crystal; case; theory; remark; result
m-HfO2; In atom occupying a Hf lattice site adjacent to a Lu atom occupying a Hf lattice site (InHf–LuHf), charge -1, spin 1/2, about C1 symmetry, nucleus: O with 1 Hf at 2.10 Å, 1 Lu at 2.23 Å and 1 In at 2.28 Å, with the most spin; DD-PBE0 on HSE06 geometries; this charge is never the stable one; "¹⁷O hyperfine coupling (Axx + Ayy + Azz)/3 -40.5 MHz; electron–nuclear dipolar coupling constant T for ¹⁷O (A∥ = A_iso + 2T) -122 MHz; quadrupolar coupling constant χ of oxygen-17 -14.6 MHz; N↑ − N↓ in the atom's Voronoi cell 0.825 electrons"
amorphous SiO2 at a free-OH density of 1.4 nm⁻²; reaction Si* + 4 Htfac(g) → Si vacancy holding 4 H + Si(tfac)4(g) (tfac = trifluoroacetylacetonate) at a top Si atom (originally bonded to 4 O), surface area of 1.45 nm² per cell; ωB97M-V//r2SCAN+rVV10; "r2SCAN+rVV10 missed its lab check on which materials etch; a state may be metastable; another Si also takes a fifth neighbour, which the equation doesn't show; one patch of a glass that a learned potential made; the site is in a strained three-membered ring; the surface is metastable, as it has a lower form"; overall energy of reaction per atom etched -1.73 eV